{"formula": "second intermediate species formed when an aqueous HF2⁻ ion breaks the hafnium–oxygen bond of the HfO2 model compound Hf(OH)3-OHf(OH)3", "case": "3 further explicit waters, etchant at 1 mol/L, a path on which the metal first binds the new group; at this point: with the bond whole and a new group other than water on the metal", "xc": "B3LYP-D4/C-PCM", "Hf(central)–O(leaving) bond length [Å]": 2.166, "hafnium–fluorine distance in the new bond [Å]": 2.004, "angle between the newly bound group and the leaving group at the reaction center [°]": 164}
{"formula": "second transition state in the aqueous cleavage of the Hf-O bond of Hf(OH)3-OZr(OH)3 (a cluster model of doped or mixed HfO2) by H2O2 (keeping its O-O bond)", "case": "3 further explicit waters, etchant at 1 mol/L, a path on which the metal first binds the new group; at this point: H transfer", "xc": "B3LYP-D4/C-PCM", "Hf(central)–O(leaving) bond length [Å]": 2.180, "imaginary frequency (absolute value) [cm-1]": 460}